formula, symmetry, system, functional, remark, result
Nb5Se4, I4/m, -, HISS, -, density of states within about 0.4 eV of the Fermi energy 0.387 states/eV per atom
TiNbV, P4/nmm, -, r2SCAN, -, density of states within about 0.4 eV of the Fermi energy 1.349 states/eV per atom
Ag3In4Sn, P3m1, "point defect Cd_In (next to 3 Ag and 9 In), 1 out of 16", TASK, doubtful, density of states within about 0.4 eV of the Fermi energy 0.323 states/eV per atom
cadmium oxide, Fm-3m, "vanadium dopant on a cadmium site, 1 out of 16", r2SCAN, "doubtful: the run may have ended in a false, metastable or unconverged electronic or spin state", density of states within about 0.4 eV of the Fermi energy 0.154 states/eV per atom; spin polarization near the Fermi level 82.51 %; net magnetic moment of the simulation cell (spin only) 2.289 μ_B; maximum local spin moment 1.938 μ_B